{"formula": "CrB-type NbB", "xc": "r2SCAN", "remark": "not checked against measurements", "Sharvin conductance per unit area through the (001) plane [×10¹⁵ S/m²]": 0.574, "Sharvin conductance per unit area through the (100) plane [×10¹⁵ S/m²]": 0.451, "Sharvin conductance per unit area through the (010) plane [×10¹⁵ S/m²]": 0.562, "Sharvin conductance per unit area through the (110) plane [×10¹⁵ S/m²]": 0.465, "Sharvin conductance per unit area through the (101) plane [×10¹⁵ S/m²]": 0.501, "Sharvin conductance per unit area through the (011) plane [×10¹⁵ S/m²]": 0.573}